According to r2SCAN meta-GGA, Hf3ZrAu2 [P4mm] has a Bader volume averaged over Hf sites of 17.6 Å3, a Bader volume averaged over Zr sites of 17.3 Å3 and a Bader volume averaged over Au sites of 25.0 Å3.
At the r2SCAN meta-GGA level, TiFeP [P6̄2m, #189] shows a Drude plasma energy ħΩ_p of 1.85 eV, an RMS Fermi velocity of 1.91 ×10⁵ m/s, a bulk resistivity × electron mean free path of 29.8 ×10⁻¹⁶ Ω m², a lowest Drude plasma frequency of 1.24 eV, a plasma frequency along the direction where it is highest of 2.69 eV and a product of resistivity and electron mean free path along the most favourable axis of 15.5 ×10⁻¹⁶ Ω m².